Calculated properties

- dimerized Si(100) (2×1) with a monolayer of Cl, one on each dimer atom, C atom (in C6H10; bonded to 2 H and 2 C; one of 2 alike) of reacted 3-hexyne (turned into C6H10Cl (with Cl from the slab, on Si)), coverage 0.85 per nm²: PBEsol ΔSCF on r2SCAN+rVV10 geometries (remark: other products may be lower) C 1s core-level binding energy (CLBE, from the surface's pre-adsorption vacuum level, aligned to one measured peak) 290.02 eV
- gas-phase reaction Sn(NMe2)2 → SnH(NMe2) + MeN=CH2: ωB97M(2)//PBE0-D3(BJ) (remark: not checked against measurements) reaction enthalpy at 298 K 128.8 kJ mol⁻¹
- adsorbed SiCl on the Co/Si-terminated (110) surface of CoSi2, 1.21 nm² cell: rev-vdW-DF2 electron work function at a surface coverage of 0.8 nm⁻² 5.18 eV, mean Bader partial charge summed over each adsorbate, at 0.8 adsorbates per square nanometer 0.03 e, electron work function at a surface coverage of 6.6 nm⁻² 5.53 eV, mean Bader partial charge summed over each adsorbate, at 6.6 adsorbates per square nanometer 0.06 e, electron work function at a surface coverage of 7.4 nm⁻² 5.45 eV, mean Bader partial charge summed over each adsorbate, at 7.4 adsorbates per square nanometer 0.05 e
- α-quartz SiO2(0001) with 9.7 geminal silanols per nm², N atom (in C12H33HfN4; bonded to H, 2 C and Hf; donating an H bond to O) of reacted Hf(NEtMe)4 (turned into C12H33HfN4 (with H from the slab, on O)), coverage 0.70 per nm²: PBEsol ΔSCF on r2SCAN+rVV10 geometries (remark: not checked against measurements; other products may be lower) N 1s core-electron binding energy (CEBE) relative to that of N with 2 C and one Hf as bonded neighbors in the free TEMAH molecule 2.46 eV
- unsupported 7-cation-layer Hf0.5Zr0.5O2 (101) slab cleaved from the monoclinic P21/c phase, Hf and Zr in alternate planes, bare: r2SCAN+rVV10 (remark: not checked against measurements) surface energy per unit area (mean of both faces) 2.02 J/m2, ΔE_tot w.r.t. the bulk P21/c phase 741.4 meV per cation, absolute electrostatic potential energy difference between the vacuum regions on either side of the slab 0.02 eV
- clean (110)-oriented AlAs surface, reaction PH3(g) → PH2* + H* (dissociative adsorption; PH2 goes to the Al atom and H to the As atom) at two bonded surface atoms (bare Al and bare As), 1.36 nm² cell: rev-vdW-DF2//r2SCAN+rVV10 (remark: r2SCAN+rVV10 missed its lab check on barriers) E_a from the adsorbed state 1.33 eV, apparent barrier referenced to separated reactants 0.45 eV, reverse reaction barrier 1.00 eV
- gaseous iBu, name: isobutyl radical: ωB97M-V//ωB97X-D3(BJ) C 2p character of the vertically ionized orbital 89 %, H 1s character of the vertically ionized orbital 9 %, root-mean-square (RMS) radius of the orbital from which the electron is removed in vertical ionization 1.4 angstrom
- hydroxylated (0001)-oriented wurtzite ZnO surface with 5.6 × 10¹⁴ bridging OH/cm², band of the antisymmetric C-H stretch of CH3 bonded to Si (6 modes per cell) at the reacting site after the step O-H* + SiMe3(NMe2) → O-SiMe3* + HNMe2, 1.1 nm² cell: DFT-PBEsol (remark: not checked against measurements; the slab has an unscreened polarization field; the product may have lower forms) infrared band strength per cell for out-of-plane polarisation 23 km/mol
- amorphous InGaZnO4 of low density (5.24 g/cm³), O atom (of a hydroxyl; neighbours Ga at 2.09 Å (which has 5 O), Ga at 2.10 Å (5 O), Zn at 2.15 Å (4 O); H at 0.968 Å; 0.97 Å from the defect) at interstitial H (charge +1; as a hydroxyl; nearest metals Ga at 2.4 Å, Ga at 2.5 Å, Ga at 2.5 Å, Ga at 2.6 Å and Zn at 2.8 Å): LAK ΔSCF on r2SCAN geometries (remark: a learned potential made the glass; without the cell's charged background, about 0.2 eV higher per unit of positive charge) XPS chemical shift ΔE_b of the O 1s level relative to its mean in the defect-free film 1.84 eV
- atomic O adsorbed on bare Ni(111), coverage 1.20 per nm²: r2SCAN+rVV10 (remark: this method missed its lab check) E_slab+ads − E_slab − E_ads,free -5.44 eV, binding energy relative to ½ O2 (negative = more stable than ½ O2) -2.61 eV
- polar orthorhombic HfO2 in Pca21, titanium–nitrogen defect pair (Ti_Hf–N_O), in its lowest form at each charge: DD-r2SCAN (remark: not checked against measurements) Ω_rel for q = +3 with E_F at the valence-band maximum 0.8 Å^3, defect relaxation volume in charge state +3 at E_F = E_CBM 6.2 Å^3, dE_f/dε_∥ ((001) biaxial strain, tension positive, charge state +3, E_F = E_VBM) 0 meV/%, strain derivative of the defect formation energy under uniaxial tension along [100], charge state +3, Fermi level at the VBM -17 meV/%
- amorphous oxide of In and Ga in the atomic ratio 1:1, O atom (bonded to 1 In and 2 Ga; 2.83 Å from the defect) at interstitial H (charge +1; as a hydroxyl; nearest metals In at 2.7 Å, Ga at 2.7 Å, In at 2.7 Å, Ga at 2.8 Å and In at 2.9 Å): LAK on r2SCAN geometries (remark: such values missed their lab check; a learned potential made the glass; includes a lasting rearrangement of the glass) ¹⁷O quadrupole coupling constant (C_Q) 6.23 MHz
- perovskite BaZrO3, (001) film at +3% biaxial strain, space group Ima2, pseudocubic axes a ≤ b, single domain at 0 K and fixed strain: r2SCAN+rVV10 with PBEsol's Born charges and ε∞ (remark: not checked against measurements; functionals disagree on how polar it is; the cell is polar, so this may be a frozen ferroelectric's response; its symmetry isn't settled) isotropic average of the static dielectric tensor 412, static relative permittivity along the film normal 37.2, static κ along the a axis 600, static permittivity ε_b 600, static dielectric tensor component ε_cc 37.2
- a-InGaZnO (In:Ga:Zn = 1:1:4), mean spectrum of 8 random O atoms, defect-free, quenched sample 4, 1 eV broadening, energy scale calibrated to ZnO's measured peak: r2SCAN with half a core hole (remark: such values missed their lab check; a learned potential made the glass) X-ray absorption onset E_onset at the O K edge (0.25 Mb criterion) 531.67 eV, E_centroid (O K-edge XAS, 528–548 eV) 538.67 eV, photon energy at the only peak of the oxygen K-edge X-ray absorption spectrum 537.0 eV
- clean TiN(100), C atom (bonded to H and 2 C; one of 4 alike) of intact adsorbed benzotriazole, coverage 0.86 per nm²: r2SCAN on r2SCAN+rVV10 geometries Bader charge on C in the ground state 0.04 e, final-state Bader charge of C, including the core-hole charge -1.24 e, Bader electron gain ΔN of the adsorbate in response to core ionization (overestimates the transferred charge) 0.95, initial-state ΔBE(C 1s) range across like atoms (max − min) 0.21 eV
- wurtzite GaN with a proton bonded to N at its 180° (21-30) domain wall, an IDB* with a kink every 2½ cells, whose step moves those kinks, charge +1, one defect per 87 Å² of wall: PBEsol on r2SCAN+rVV10 geometries (remark: not checked against measurements; uncorrected for its images' field, which can attract the wall) activation energy for the domain wall to step through the defect (easier direction) 0.758 eV, activation energy for the domain wall to step through the defect (harder direction) 0.762 eV, overall activation energy for the domain wall to cross the defect, easier direction 1.674 eV, largest overall uphill energy for the domain wall to get past the defect, harder of the two directions 1.730 eV
- a-InGaZnO (In:Ga:Zn = 1:1:2), Zn atom (bonded to 4 O; 3.79 Å from the defect) at interstitial H (charge +1; as a hydroxyl; nearest metals Zn at 2.6 Å, In at 2.6 Å, In at 2.8 Å, Zn at 2.8 Å and Ga at 3.0 Å): LAK on r2SCAN geometries (remark: such values missed their lab check; a learned potential made the glass) ⁶⁷Zn quadrupole coupling C_Q (eQV_zz/h) -9.9 MHz
- gaseous MoO⁻, quartet, anion of: molybdenum monoxide: ωB97M-V//ωB97X-D3(BJ) (remark: a ground state's spin is unsure) sextet energy relative to the quartet (without ZPE) 0.18 eV
- wet-etch step in which aqueous F⁻ breaks the Si-Br bond of SiH(SiH3)2-Br (a model cluster for silicon previously etched with a halogen), 3 further explicit waters, etchant at 1 mol/L, associative path: ωB97M-V/SMD//B3LYP-D4 (remark: this method missed its lab check) E_elec(RC) rel. to isolated reactants -30.2 kJ mol⁻¹, E_elec rel. to isolated reactants (INT, adduct) -112.7 kJ mol⁻¹, electronic energy of the product complex relative to the isolated reactants -118.5 kJ mol⁻¹
- monoclinic (P21/c) HfO2 with Sc on 12.5% of cation sites and F on 6.25% of anion sites, stress-free, one quasi-random Hf28Sc4O60F4 cell: hybrid DFT (HSE06) (remark: not checked against measurements) smallest pseudocubic lattice constant 5.137 angstrom, pseudocubic lattice parameter b_pc, with a_pc ≤ b_pc ≤ c_pc 5.162 angstrom, long-axis lattice parameter of the pseudocubic cell 5.306 angstrom
- N on O's site in amorphous In-Ga-Zn oxide (In:Ga:Zn = 3:1:2), at an O site originally bonded to In at 2.10 Å, In at 2.18 Å, In at 2.21 Å, In at 2.27 Å: DFT (r2SCAN) (remark: a learned potential made the glass; not checked against measurements, and a related check on crystals missed; one site in one model; includes a lasting rearrangement of the glass) (+/-) CTL above the VBM 0.73 eV
- interstitial S inside the layer in free-standing monolayer WSSe (Janus 2H): rev-vdW-DF2 (remark: the same atoms are lower as another defect; such values missed their lab check) (2+/+) CTL above the VBM -0.63 eV, (2+/+) CTL below the CBM 2.37 eV, ε(+2/+1) vs. vacuum -6.27 eV, (+/0) CTL above the VBM 0.11 eV, (+/0) CTL below the CBM 1.63 eV, ε(+1/0) vs. vacuum -5.53 eV
- the reaction Si3H8* → SiH3SiH2SiH2* + H* on Si-terminated tetragonal WSi2(112): rev-vdW-DF2 (remark: not checked against measurements) reaction energy E_rxn, non-interacting separate adsorbates -1.26 eV
- 2H-WSe2:Re (P63/mmc, [Re] = 6.7×10²⁰ cm⁻³, 4.17% of W sites), bulk layered crystal, periodic array of neutral dopants, at the undoped r2SCAN+rVV10 lattice, site symmetry mm2, no spin-orbit coupling: TASK on r2SCAN+rVV10 geometries (remark: not checked against measurements; another form is close in energy, and other methods may prefer it) ΔE on doping of the lowest split CBM level (minority spin) -0.171 eV, weight of the conduction band minimum (CBM) state in its lowest split level, minority spin 32 %, doping-induced shift of the second-lowest level of the split conduction band edge (minority spin) -0.043 eV, 2nd-lowest E_c sublevel spectral weight (minority spin) 9 %, shift on doping of the third-lowest level into which the conduction band edge splits (minority spin) 0.022 eV, spectral weight of the third-lowest level into which the conduction band edge splits (minority spin) 31 %